Simulation summary

Formula & Symmetry & Theory & Crystal density [g/cm³] & Average nearest-neighbor distance ⟨d$_{NN}$⟩ [angstrom] & Lattice parameter a [angstrom] & Lattice parameter b [angstrom] & c [angstrom] & Average Ge-site bond length (6 nearest neighbors) [angstrom] \\
\hline
HfGeSn$_2$Se$_8$ & P-1 & r2SCAN+D3(BJ) & 6.044 & 2.632 & 6.626 & 7.515 & 7.517 & 2.597 \\